hydroxylated (001) surface of monoclinic HfO₂ with 7.6 bridging OH groups per nm², C atom (in C11H24HfN3; bonded to 3 H and N; C-N 1.46 Å; one of 4 alike) of reacted HfCp(NMe2)3 (turned into C11H24HfN3 (with H from the slab, on Hf and O)), coverage 0.95 per nm² by HSE06 ΔSCF on r2SCAN+rVV10 geometries (remark: not checked against measurements; other products may be lower) => C 1s core-level shift relative to C bonded to 3 H and one N in gas-phase CpHf(NMe2)3 0.30 eV
(101) face of alpha-cristobalite SiO₂ carrying 4.9 hydroxyls per square nanometre as single silanols, C atom (in a molecule with no bond to the surface; bonded to 3 H and C; one of 2 alike) of intact adsorbed iPrOH, coverage 0.61 per nm² by PBEsol ΔSCF on r2SCAN+rVV10 geometries (remark: not checked against measurements) => C 1s XPS binding-energy shift relative to C bonded to 3 H and C in gaseous propan-2-ol, mean over 2 such atoms 0.02 eV
(2×2)-O_hcp/Ru(0001) at θ_O = 0.25, C atom (bonded to H, 2 C and Ru; one of 5 alike) of intact adsorbed (2,4-dimethylpentadienyl)(ethylcyclopentadienyl)ruthenium, coverage 0.99 per nm² by RPBE ΔSCF on r2SCAN+rVV10 geometries (remark: not checked against measurements) => core-level C 1s binding-energy shift (relative to C bonded to H, 2 C and Ru in gaseous Ru(EtCp)(dmpd), a mean over 5 such atoms, after adding the adsorbate-free surface's work function) 0.29 eV
amorphous Al₂O₃ with 7.2 OH groups/nm², C atom (in a molecule with no bond to the surface; bonded to H, 2 C and Ru; C-C 1.43 to 1.51 Å, C-Ru 2.24 Å; one of 2 alike) of intact adsorbed tricarbonyl(1,3-cyclohexadiene)ruthenium, coverage 0.90 per nm² by PBEsol ΔSCF on r2SCAN+rVV10 geometries (remark: not checked against measurements; one small patch, and a learned potential made the glass; the surface is metastable, as it has a lower form) => core-level C 1s binding-energy shift (relative to C bonded to H, 2 C and Ru in gaseous Ru(chd)(CO)3, C-C 1.43 to 1.51 Å, C-Ru 2.22 Å) -0.32 eV